crystal; symmetry; system; theory; remark; result
Ce2CuAgO2S2; P2_1/m; 2/2 SL; r²SCAN; -; magnetic moment 0.22 Bohr magnetons per atom
LiYbAg2SbP; P3m1; 1/1 SL; GGA-PBEsol; doubtful: the average over energy may be far from the value at the Fermi level itself, and can even change the other way; electronic density of states near the Fermi level (within about 0.4 eV) 1.985 states/eV per atom
LuCuSi; P6_3/mmc; -; SOGGA; -; electronic density of states near the Fermi level (within about 0.4 eV) 0.397 states/eV per atom
WNiRh; C2/m; 2/2 SL; WC; -; electronic density of states near the Fermi level (within about 0.4 eV) 0.707 states/eV per atom
L12 titanium trialuminide; Pm-3m; -; PET-OMat-S (machine-learned potential); -; atomic volume 15.8 Å³/atom
HfNi2Si2; I4/mmm; -; r²SCAN; -; formation enthalpy -0.78 eV atom⁻¹
Cs2AuCuSe2; C2/m; -; HSE; -; avg. distance from Se to its 2 NNs 2.370 Å
ZrCoGe; Pnma; -; HSE; -; atomic volume 15.2 Å³/atom